orthorhombic Al6Re (space group Cmcm), 0.2 atomic percent excess rhenium | PBEsol + dilute-defect thermodynamics (remark: the same calculation in r2SCAN missed its lab check on diffusion in compounds; a lower path may exist) | effective activation energy at 300 °C of diffusion by the Re interstitial, formation plus migration (along a): 2.32 eV